Simulation summary

When Sr2As2O2Te2Se (C2/m, monoclinic) is calculated with DFT-r2SCAN, the mean bond length at the Te site for 2-fold coordination is 2.881 Å and the mean bond length at the Se site for 2-fold coordination is 2.835 Å.
We ran r2SCAN+D3(BJ) on SiTeS (Ima2, orthorhombic) and found that its mean bond length at the Te site for 2-fold coordination is 2.499 Å.
When SbNTe (P21/c, monoclinic) is calculated with rVV10, the mean bond length at the Te site for 2-fold coordination is 2.881 Å.
When AlPS2TeSe (P1) (2 + 2 superlattice) is calculated with DFT-r2SCAN, the mean bond length at the Te site for 2-fold coordination is 2.536 Å.
We ran r2SCAN+D3(BJ) on Si2STe3 (Cm, monoclinic) and found that its mean bond length at the Te site for 2-fold coordination is 2.514 Å.